First-principles data

According to AMSET without the carriers' screening of phonons (r²SCAN's bands fitted to HSE06's, with spin-orbit coupling), Bi2Sr2Te5 (space group P-3m1) has a relative contribution of polar optical phonons to electron scattering in the pure crystal at 600 K of 98 %, a best-to-worst-axis S²σ ratio at 600 K from AMSET, at the electron concentration that maximizes the best-axis S²σ of 77.1, an n-type PF_max at 600 K (AMSET, best axis) of 2.8 μW/(cm K²), an AMSET n-type conductivity at 600 K for n = 10¹⁹ cm⁻³ of 89 S/cm and an AMSET carrier mobility at an n-type doping level of 10¹⁹ cm⁻³ and T = 600 K of 52 cm2/V·s.
At the r²SCAN level, Ag2Cu3 (space group P4/nmm) shows a net magnetic moment μ of 0.00 μ_B/atom.
According to anisotropic Eliashberg theory in PBEsol, NbLaSi3 (space group P6_3/mmc) has an anisotropic Eliashberg Tc of 3.8 K.
At the r²SCAN level, the Al4Co2Mn(312) surface (space group P4/mmm) shows a surface energy per unit area of 2.01 J/m^2.